First-principles data

With HSE, we obtain for (OF2)(CF4) [Cm, No. 8] a calculated band gap E_g of 6.17 eV.
Calculations on RuO4 (ruthenium tetraoxide) [P-43n, No. 218] with HSE06+D3 yield a calculated band gap E_g of 3.90 eV.